AgCd2InS4 (space group I-42m, No. 121), (110) slab, top layer Cd2S2, then AgInS2 and, on the other side, top layer AgInS2, then Cd2S2; r²SCAN+rVV10; γ_avg: 0.58 J/m²; half the trace of the mean surface stress tensor (tensile positive): 0.3 N/m
MgCd3Te4 (space group P-43m), Co on Mg's site; r²SCAN+rVV10 with HSE06 band edges; ZPL position for hole capture by a center of charge -1: 1.66 eV; lattice relaxation energy for hole capture by the -1 charge state: 0.18 eV; mean phonon energy of the q → q + 1 hole-capture transition with q = -1: 13 meV; lower limit of the Huang-Rhys parameter for hole capture at q = -1: 13.5; crossing-point barrier for nonradiative multiphonon hole capture by the center in charge state -1: 3.07 eV; PL peak position for radiative hole capture by the -1 charge state: 1.48 eV